First-principles data

According to DFT-r2SCAN, Ba₂Sr₂HfZr₃O₁₂ (space group P1̄, #2) has an average electron effective mass of 0.59 m0.
At the DFT-PBE level, Mg₄Zn₄TeSe₇ (space group Pm, #6) shows an average electron effective mass of 0.13 m0.